| Compound | Symmetry | System | lab value | Method | Result |
|---|---|---|---|---|---|
| TiRu₄Al₃ intermetallic | I4/mmm | - | - | DFT-r2SCAN | computed energy band gap 0.0 eV |
| Ge2Te3 | C2/c | - | - | r2SCAN+rVV10 | total magnetic moment per atom 0.0 μB/atom |
| calcium beryllium nitride Ca₂BeN₂ | P2₁/c | - | - | DFT-r2SCAN | average volume per atom 14 Å^3/atom |
| Bi2 O5 S1 | P1 | - | - | DFT-HSE06 | total magnetic moment per atom 0.0 μB/atom |
| MoP | P-6m2 | (30-31) surface | - | r2SCAN+rVV10 | surface energy 2.6 J/m² |
| HfMoSi | P-62m | - | - | DFT-r2SCAN | formation enthalpy -0.7 eV atom⁻¹ |
| barium zinc beryllium oxide BaZnBe₂O₄ | P6̄2c | (0001) facet | - | DFT-r2SCAN | surface energy 0.8 J/m² |
| HfO₂ (hafnium(IV) oxide) | Pbcn | - | HfO2 (phase not stated): band gap 6.0 eV (gate oxide) | DD-r2SCANH with spin-orbit coupling | computed energy band gap 7.4 eV |